## IrN₂ [P2₁/c, no. 14], -1.5% uniaxial strain along [100]
PBEsol results
V/N: 9 Å³ per atom

## Na₄AgI₅ [Immm, no. 71]
HSE06 results
V/N: 33 Å³ per atom

## Tl2TeSeO6F2 [Pm]
r2SCAN+D3(BJ) results
V/N: 16 Å³ per atom

## FeBi₂ [I4/mcm, no. 140]
LDA results
V/N: 22 Å³ per atom

## Rb2ZnGeSe4 [I-42m]
PET-OMAD-S (machine-learned potential) results
V/N: 27 Å³ per atom

## ordered GaAs₀.₂₅P₀.₂₅Sb₀.₅ [I4̄, no. 82]
r²SCAN results
V/N: 25 Å³ per atom

## TiIr₂ [Cmmm, no. 65]
PET-OMat-S (machine-learned potential) results
V/N: 15 Å³ per atom

## ZnVGe [P4/nmm, no. 129]
r2SCAN+D3(BJ)-ATM results
V/N: 15 Å³ per atom

## Ca4N2HI [R-3m]
PET-MAD-S 1.6+D3(BJ) (machine-learned potential) results
V/N: 19 Å³ per atom

## TiAl3-type Pd₃In
r2SCAN-L results
V/N: 16 Å³ per atom

## Mo₂RhPt [P4/mmm, no. 123]
r²SCAN results
V/N: 15 Å³ per atom

## Hf3ZrH8 [I4/mmm]
r²SCAN results
V/N: 9 Å³ per atom

## Ag₂HSeI [P2₁/m, no. 11]
r²SCAN results
V/N: 25 Å³ per atom

## SrZrAu₂ [P4/mmm, no. 123]
PBEsol results
V/N: 23 Å³ per atom

## Li₂AlIrO₄ [P2/m, no. 10]
PBEsol results
V/N: 9 Å³ per atom

## Cu2Au3Sn [C2/m]
PBEsol results
V/N: 16 Å³ per atom